formula; symmetry; system; theory; remark; result
monoclinic zirconia; P2_1/c, #14; Mg-for-Zr substitution adjacent to a Hf-for-Zr substitution, charge -2; r2SCAN; such values missed their lab check; "initial-state O 1s binding-energy shift from the perfect crystal (one atom 1.4 Å from the defect's centre, the lower in value of 2 sorts there) -0.80 eV; initial-state O 1s binding-energy shift from the perfect crystal (one atom 1.4 Å from the defect's centre, the higher in value of 2 sorts there) -0.62 eV; initial-state O 1s binding-energy shift from the perfect crystal (one atom 2.4 Å from the defect's centre) -0.75 eV; initial-state O 1s binding-energy shift from the perfect crystal (one atom 2.5 Å from the defect's centre) -0.35 eV; initial-state O 1s binding-energy shift from the perfect crystal (one atom 2.9 Å from the defect's centre, the lower in value of 2 sorts there) -0.73 eV; initial-state O 1s binding-energy shift from the perfect crystal (one atom 2.9 Å from the defect's centre, the higher in value of 2 sorts there) -0.31 eV"
α-quartz germanium dioxide; -; O vacancy adjacent to a Hf-for-Ge substitution, charge +2; r2SCAN; such values missed their lab check; "initial-state O 1s binding-energy shift from the perfect crystal (one atom 4.8 Å from the defect's centre) 2.69 eV; initial-state O 1s binding-energy shift from the perfect crystal (one atom 4.9 Å from the defect's centre) 1.57 eV; initial-state O 1s binding-energy shift from the perfect crystal (one atom 5.0 Å from the defect's centre) 1.65 eV; initial-state Ge 2p binding-energy shift from the perfect crystal (one atom 5.9 Å from the defect's centre) 1.45 eV; initial-state Ge 2p binding-energy shift from the perfect crystal (one atom 6.0 Å from the defect's centre) 1.41 eV"
monoclinic gallium oxide; -; In-for-Ga substitution adjacent to a Be-for-Ga substitution, charge -1, on the Ga site with 4 O at 1.84 to 1.87 Å and the Ga site with 6 O at 1.94 to 2.07 Å; r2SCAN; such values missed their lab check; "initial-state O 1s binding-energy shift from the perfect crystal (one atom 1.0 Å from the defect's centre) -1.17 eV; initial-state O 1s binding-energy shift from the perfect crystal (one atom 2.0 Å from the defect's centre) -0.83 eV; initial-state O 1s binding-energy shift from the perfect crystal (mean over 2 atoms 2.5 Å from the defect's centre) -0.45 eV; initial-state O 1s binding-energy shift from the perfect crystal (one atom 2.9 Å from the defect's centre) -0.99 eV; initial-state O 1s binding-energy shift from the perfect crystal (one atom 3.0 Å from the defect's centre) -0.97 eV; initial-state O 1s binding-energy shift from the perfect crystal (one atom 3.1 Å from the defect's centre) -0.34 eV"
m-hafnium oxide; -; Cu at an interstitial site adjacent to a Sn-for-Hf substitution, charge +3; r2SCAN; such values missed their lab check; "initial-state O 1s binding-energy shift from the perfect crystal (one atom 0.9 Å from the defect's centre) 2.02 eV; initial-state O 1s binding-energy shift from the perfect crystal (one atom 2.1 Å from the defect's centre, the lower in value of 2 sorts there) 0.75 eV; initial-state O 1s binding-energy shift from the perfect crystal (one atom 2.1 Å from the defect's centre, the higher in value of 2 sorts there) 2.04 eV; initial-state O 1s binding-energy shift from the perfect crystal (one atom 2.3 Å from the defect's centre) 0.91 eV; initial-state O 1s binding-energy shift from the perfect crystal (one atom 2.4 Å from the defect's centre) 0.80 eV; initial-state O 1s binding-energy shift from the perfect crystal (one atom 3.0 Å from the defect's centre) 2.03 eV"
ZrSiO4; I41/amd; La on Zr's site next to P on Si's site, charge -2; r2SCAN; such values missed their lab check; "initial-state O 1s binding-energy shift from the perfect crystal (one atom 0.5 Å from the defect's centre) -0.42 eV; initial-state O 1s binding-energy shift from the perfect crystal (one atom 2.2 Å from the defect's centre) 0.14 eV; initial-state O 1s binding-energy shift from the perfect crystal (one atom 2.4 Å from the defect's centre) -0.15 eV; initial-state O 1s binding-energy shift from the perfect crystal (one atom 2.7 Å from the defect's centre, the lower in value of 2 sorts there) -1.93 eV; initial-state O 1s binding-energy shift from the perfect crystal (one atom 2.7 Å from the defect's centre, the higher in value of 2 sorts there) -0.77 eV; initial-state O 1s binding-energy shift from the perfect crystal (one atom 3.0 Å from the defect's centre) -0.51 eV"
HfZrO4; Pc; Ga on Hf's site next to Y on Zr's site, polar orthorhombic phase, Hf and Zr in alternate (001) planes, charge 0; r2SCAN; such values missed their lab check; "initial-state O 1s binding-energy shift from the perfect crystal (one atom 1.2 Å from the defect's centre) -0.22 eV; initial-state O 1s binding-energy shift from the perfect crystal (one atom 1.5 Å from the defect's centre) 2.38 eV; initial-state O 1s binding-energy shift from the perfect crystal (one atom 2.0 Å from the defect's centre) 2.66 eV; initial-state O 1s binding-energy shift from the perfect crystal (one atom 2.7 Å from the defect's centre, the lower in value of 2 sorts there) -0.34 eV; initial-state O 1s binding-energy shift from the perfect crystal (one atom 2.7 Å from the defect's centre, the higher in value of 2 sorts there) -0.28 eV; initial-state O 1s binding-energy shift from the perfect crystal (one atom 2.8 Å from the defect's centre) -0.01 eV"
wurtzite beryllium oxide; P6_3mc, #186; H at an interstitial site adjacent to a B-for-Be substitution, charge -2; r2SCAN; such values missed their lab check; "initial-state O 1s binding-energy shift from the perfect crystal (one atom 1.8 Å from the defect's centre, the lower in value of 2 sorts there) -0.89 eV; initial-state O 1s binding-energy shift from the perfect crystal (one atom 1.8 Å from the defect's centre, the higher in value of 2 sorts there) -0.72 eV; initial-state O 1s binding-energy shift from the perfect crystal (one atom 2.1 Å from the defect's centre) -3.46 eV; initial-state O 1s binding-energy shift from the perfect crystal (one atom 2.3 Å from the defect's centre) -2.92 eV; initial-state O 1s binding-energy shift from the perfect crystal (one atom 2.8 Å from the defect's centre) -1.08 eV; initial-state O 1s binding-energy shift from the perfect crystal (one atom 3.1 Å from the defect's centre) -1.04 eV"
α-alumina; -; Mg-for-Al substitution adjacent to a Hf-for-Al substitution, charge 0; r2SCAN; such values missed their lab check; "initial-state O 1s binding-energy shift from the perfect crystal (one atom 3.0 Å from the defect's centre) -0.58 eV; initial-state O 1s binding-energy shift from the perfect crystal (one atom 3.1 Å from the defect's centre) 0.17 eV; initial-state O 1s binding-energy shift from the perfect crystal (one atom 3.2 Å from the defect's centre) -0.64 eV; initial-state O 1s binding-energy shift from the perfect crystal (one atom 3.3 Å from the defect's centre) 0.49 eV; initial-state O 1s binding-energy shift from the perfect crystal (one atom 5.2 Å from the defect's centre) -0.21 eV"
rhombohedral lanthanum aluminate; R-3c, #167; oxygen divacancy, charge 0; r2SCAN; such values missed their lab check; "initial-state O 1s binding-energy shift from the perfect crystal (one atom 2.3 Å from the defect's centre) 0.17 eV; initial-state O 1s binding-energy shift from the perfect crystal (one atom 2.8 Å from the defect's centre) 0.10 eV; initial-state O 1s binding-energy shift from the perfect crystal (mean over 2 atoms 3.0 Å from the defect's centre) 0.14 eV; initial-state O 1s binding-energy shift from the perfect crystal (one atom 3.1 Å from the defect's centre) 0.17 eV; initial-state O 1s binding-energy shift from the perfect crystal (one atom 3.6 Å from the defect's centre) 0.18 eV; initial-state O 1s binding-energy shift from the perfect crystal (one atom 3.7 Å from the defect's centre) 0.17 eV"
cubic yttrium oxide; Ia-3, #206; Si-for-Y substitution adjacent to an Al-for-Y substitution, charge +1, on the Y site with 6 O at 2.28 Å and the Y site with 6 O at 2.25 to 2.33 Å; r2SCAN; such values missed their lab check; "initial-state O 1s binding-energy shift from the perfect crystal (one atom 3.5 Å from the defect's centre) -0.35 eV; initial-state O 1s binding-energy shift from the perfect crystal (one atom 3.6 Å from the defect's centre) 0.13 eV; initial-state O 1s binding-energy shift from the perfect crystal (one atom 3.7 Å from the defect's centre) 0.96 eV; initial-state O 1s binding-energy shift from the perfect crystal (one atom 3.8 Å from the defect's centre) 0.25 eV"
HfSiO4; I41/amd; vacancy of Hf next to interstitial H, charge -1; r2SCAN; such values missed their lab check; "initial-state O 1s binding-energy shift from the perfect crystal (one atom 3.5 Å from the defect's centre, the higher in value of 2 sorts there) -0.26 eV; initial-state Si 2p binding-energy shift from the perfect crystal (one atom 3.6 Å from the defect's centre) -0.85 eV; initial-state O 1s binding-energy shift from the perfect crystal (one atom 3.7 Å from the defect's centre) -0.11 eV"
α-SnO; P4/nmm; F on O's site next to K on Sn's site, charge 0; r2SCAN; such values missed their lab check; "initial-state O 1s binding-energy shift from the perfect crystal (mean over 2 atoms 2.4 Å from the defect's centre) -0.45 eV; initial-state O 1s binding-energy shift from the perfect crystal (one atom 3.1 Å from the defect's centre) -0.53 eV; initial-state O 1s binding-energy shift from the perfect crystal (mean over 2 atoms 3.4 Å from the defect's centre) -0.01 eV; initial-state O 1s binding-energy shift from the perfect crystal (mean over 2 atoms 5.2 Å from the defect's centre) -0.19 eV"
Si2N2O; Cmc21; C on N's site next to a vacancy of N, charge +2; r2SCAN; such values missed their lab check; "initial-state O 1s binding-energy shift from the perfect crystal (one atom 2.5 Å from the defect's centre) 1.66 eV; initial-state N 1s binding-energy shift from the perfect crystal (one atom 2.6 Å from the defect's centre, the lower in value of 2 sorts there) 1.27 eV; initial-state N 1s binding-energy shift from the perfect crystal (one atom 2.6 Å from the defect's centre, the higher in value of 2 sorts there) 1.58 eV; initial-state O 1s binding-energy shift from the perfect crystal (one atom 2.9 Å from the defect's centre) 2.15 eV; initial-state O 1s binding-energy shift from the perfect crystal (one atom 3.3 Å from the defect's centre) 0.62 eV; initial-state N 1s binding-energy shift from the perfect crystal (one atom 3.6 Å from the defect's centre, the lower in value of 2 sorts there) 1.52 eV"
bixbyite indium oxide; Ia-3, #206; Hf-for-In substitution adjacent to a Ga-for-In substitution, charge +1, on the In site with 6 O at 2.18 Å and the In site with 6 O at 2.13 to 2.23 Å; r2SCAN; such values missed their lab check; initial-state O 1s binding-energy shift from the perfect crystal (one atom 3.9 Å from the defect's centre, the higher in value of 2 sorts there) 0.36 eV